When Mn substituting for Si in 4H-SiC (space group No. 186) (4H polytype, charge -2, spin 5/2, on the hexagonal site of Si, about C3v symmetry, nucleus: C with 4 Si at 1.88 to 1.90 Å, 3.61 Å from the atom with the most spin, mean of 3 alike) is calculated with HSE, the A$_{iso}$(¹³C) is 0.31 MHz, the axial component b of the carbon-13 hyperfine tensor (A∥ = a + 2b) is 0.38 MHz, the local spin population from Voronoi analysis is 0.005 electrons and the integrated p spin density inside the atomic PAW sphere is 0.002 electrons.